Simulation summary

crystal, space group, system, experiment, method, calculated band gap Eg [eV]
elemental silicon-II, -, -, "Si (adamantine, Fd-3m): band gap 1.12 eV (300 K)", LDA, 0.00
In2AlN3, P-3m1, -, -, LDA, 1.25
Al2InN3, P3m1, -1.5% biaxial strain in the (0001) plane, -, HSE06, 2.27
Al2Ru3Ti, P-3m1, -, -, PBE+rVV10L, 0.00